aurous chloride, nanosheet, in-plane εxx = εyy = +1%
functional: PBE
remark: doubtful
electron effective mass m*: 2.59 mₑ